hydroxylated monoclinic ZrO2(-111), with 4.5 bridging OH per nm², Zr atom (in C9H17N2O3Zr; bonded to 2 N and 5 C, and to 2 O of the surface) of the adsorbed product of the step O-Zr(C5H5)(NMe2)2* + O3 → O-Zr(C5H5)(NMe2)(NMeCH2-OOOH)* (earlier: ZrCp(NMe2)3 binds at O-H and loses NMe2 as HNMe2), coverage 0.75 per nm²
functional: r2SCAN on r2SCAN+rVV10 geometries
remark: the product may have lower forms
initial-state Bader charge of Zr (no core hole): 2.36 e
atoms-in-molecules (AIM) charge on Zr with the core vacancy present and its charge counted: 2.25 e
increase in the adsorbate's Bader electron population with the core hole (an overestimate of the charge transfer): 0.41